PBE+D3(BJ) gives Ga₂AlN₃ (Cc, monoclinic) (remark: doubtful: it includes the strain energy of another functional's geometry) a configurational energy (Imm2 ordering taken as zero) of -0.189 meV per atom.
DFT-PBE gives Ga₃AsSb₂ (Cc, monoclinic) (Cc ordering) (remark: doubtful: it includes the strain energy of another functional's geometry) a configurational energy (Imm2 ordering taken as zero) of -1.311 meV per atom.
HSEsol predicts that ordered Ta₀.₅Nb₀.₅Sb (P1, triclinic) (ordering with P1 symmetry, 69% of pairs unlike) (remark: doubtful: it includes the strain energy of another functional's geometry) has a configurational energy (Imm2 ordering taken as zero) of 1.222 meV per atom.
vdW-DF-C09 gives LaLuAl₂O₆ (Pmma, orthorhombic) (ordering with Pmma symmetry, 33% of pairs unlike) (remark: doubtful: it includes the strain energy of another functional's geometry) a configurational energy (Imm2 ordering taken as zero) of 5.978 meV per atom.
MACE-MPA-0 (machine-learned potential) gives Ga3PAs2 (Cm) (Cm order) a configurational energy (Imm2 ordering taken as zero) of 5.711 meV per atom.
RPBE gives Al₃AsSb₂ (Cm, monoclinic) (remark: doubtful: it includes the strain energy of another functional's geometry) a configurational energy (Imm2 ordering taken as zero) of 7.042 meV per atom.
DFT-PBE gives Sn₃SSeTe (C2, monoclinic) (ordering with C2 symmetry, 57% of pairs unlike) a configurational energy (Imm2 ordering taken as zero) of -6.179 meV per atom.
PET-OMat-S+D3(BJ) (machine-learned potential) predicts that In2Ga2AlP5 (F222) has a configurational energy (Imm2 ordering taken as zero) of -2.730 meV per atom.